{"compound": "one Ta atom on free-standing monolayer 1H-MoS2 with three empty S columns about one ring", "method": "r²SCAN+rVV10", "remark": "this method missed its lab check; at its deepest site the atom has taken the place of one Mo, which it pushed off", "E_b at the lowest-energy site, relative to the free atom (positive = bound) [eV]": 8.22, "energy relative to bulk Ta at its deepest site [eV]": 0.09, "energy at the most stable site relative to an adatom on the pristine sheet [eV]": -5.10}
{"compound": "cubic Mo (molybdenum)", "space_group": "No. 229", "system": "complex of off-centre F_Mo with one N interstitial, supercell: 108 sites, separation: 2.30 Å, shared host neighbors: none, Mo neighbors: 3 for F, 5 for N", "method": "RPBE on rescaled r²SCAN geometries", "remark": "not checked against measurements; may include binding to the vacancy beside F; the interaction reaches far, so further shells and periodic images may matter", "E_bind (> 0 attractive, < 0 repulsive) [eV]": 1.121}
{"compound": "cubic Ir (iridium)", "space_group": "No. 225", "system": "interstitial H paired with Ti substituting for Ir, 3.37 Å pair in a 108-site cell, 3 host atoms common to both first shells, H–Ir coordination number 6", "method": "PBEsol on rescaled r²SCAN geometries", "remark": "not checked against measurements", "E_bind (> 0 attractive, < 0 repulsive) [eV]": 0.053}
{"compound": "one cadmium atom on an unsupported 1H-WSe2 monolayer with two neighbouring selenium vacancies on the upper side", "method": "r²SCAN+rVV10", "remark": "this method missed its lab check", "E_b at the lowest-energy site, relative to the free atom (positive = bound) [eV]": 0.51, "penetration transition-state energy vs. free atom [eV]": 3.62, "energy relative to bulk Cd at its deepest site [eV]": 0.82, "transition-state energy of through-layer migration, bulk cadmium as reference [eV]": 4.94, "energy at the most stable site relative to an adatom on the pristine sheet [eV]": -0.28, "saddle-point energy for permeation through the sheet, relative to an adatom on the pristine sheet [eV]": 3.84}
{"compound": "Cu", "space_group": "Fm-3m", "system": "Co-N pair (Co on Cu's site and interstitial N), 108-site supercell, 4.03 Å apart, sharing 1 host neighbour, N beside 6 Cu", "method": "r2SCAN meta-GGA", "remark": "not checked against measurements; a lower filling of the d orbitals may be missing", "E_bind (> 0 attractive, < 0 repulsive) [eV]": 0.009}
{"compound": "one O atom on free-standing graphene with a six-atom hole (one ring) whose 6 rim atoms are replaced by O", "method": "r²SCAN+rVV10", "remark": "barely checked against measurements", "E_b (most stable site, vs. free atom, positive when bound) [eV]": 3.37, "formation energy at the deepest site with ½ O2 as reference [eV]": -0.57, "energy relative to an adatom on the pristine sheet, at its deepest site [eV]": -1.58}
{"compound": "Ru", "space_group": "#194", "system": "Cl-H pair (Cl off-centre on a vacant Ru site and interstitial H), supercell, N_sites = 96", "method": "PBEsol on rescaled r²SCAN geometries", "remark": "not checked against measurements; may include binding to the vacancy beside Cl", "maximum binding energy among the configurations examined (attraction positive) [eV]": 0.303}
{"compound": "one Ta atom on free-standing monolayer 1H-NbS2 with one S vacancy in the upper face", "method": "r²SCAN+rVV10 on rev-vdW-DF2 geometries", "remark": "this method missed its lab check; at its deepest site the atom has taken the place of one Nb, which it pushed off; noisy, as this method makes the sheet falsely magnetic", "E_b at the lowest-energy site, relative to the free atom (positive = bound) [eV]": 7.32, "energy at the most stable site relative to an adatom on the pristine sheet [eV]": 0.10}
{"compound": "cubic Al (aluminum)", "space_group": "No. 225", "system": "interstitial B paired with Cu substituting for Al, 108-site supercell, pair distance 2.11 Å, no shared host neighbors, B coordinated to 5 Al", "method": "RPBE on rescaled r²SCAN geometries", "remark": "not checked against measurements; may not be converged with the k-mesh", "E_bind (> 0 attractive, < 0 repulsive) [eV]": -0.035}
{"compound": "one Pb atom on a free-standing octahedral (1T) TiS2 monolayer missing one S atom from the upper face and a nearest S atom from the lower face", "method": "r²SCAN+rVV10", "remark": "this method missed its lab check; the empty opening is metastable", "E_b at the lowest-energy site, relative to the free atom (positive = bound) [eV]": 2.97, "penetration transition-state energy vs. free atom [eV]": -1.38, "energy relative to bulk Pb at its deepest site [eV]": 0.13, "transition-state energy of through-layer migration, bulk lead as reference [eV]": 1.72, "energy at the most stable site relative to an adatom on the pristine sheet [eV]": 0.32, "saddle-point energy for permeation through the sheet, relative to an adatom on the pristine sheet [eV]": 1.91}